Calculated properties

Compound & Space group & expt. & Method & Remark & E_f [eV/atom] \\
\hline
TiAl3 & P4/mmm & TiAl3 (I4/mmm): formation enthalpy -34 kcal/mol & hybrid DFT (HSE06) & - & -0.18 \\
Cu3Ni & I4/mmm & - & hybrid DFT (HSE06) & - & 0.07 \\
MgZn4Se2STe2 & Cm & - & SCAN+rVV10 & doubtful: it includes the strain energy of another functional's geometry & -0.77 \\
BaSr2Zr3O9 & P4/mmm & - & DFT-PBEsol & - & -3.34 \\
PbSi3 & C2/m & - & DFT (LDA) & doubtful: it includes the strain energy of another functional's geometry & 0.28 \\
CsAuHgTe2 & Cmme & - & DFT-PBEsol & - & -0.43 \\
Ca3Sc2O7 & I4/mmm & - & MACE-MPA-0 (machine-learned potential) & - & -2.87 \\
ScZrIn & P63/mmc & - & DFT (r2SCAN) & - & -0.40 \\